compound & space group & theory & heat of formation [eV atom⁻¹] \\
\hline
La2CoPtO6 & P21/c & DFT-r2SCAN & -2.4 \\
SnPb3GeSi & Cm & DFT-r2SCAN & 0.2 \\
Ru5Ni2Pt & Cm & DFT-r2SCAN & 0.1 \\
HgMgSe$_2$ & I$\bar{4}$2d & DFT-PBEsol & -0.7 \\